Computed values

[r2SCAN on HSE06 geometries] diamond-cubic Ge [Fd-3m], C on Ge's site next to a vacancy of Ge, at the measured lattice, charge -1, spin 1/2, about Cs symmetry, nucleus: Ge with 4 Ge at 2.44 to 2.48 Å, 3.55 Å from the atom with the most spin, mean of 2 alike (remark: sensitive to the k-mesh): spin density integrated over the atom's Voronoi cell = 0.043 electrons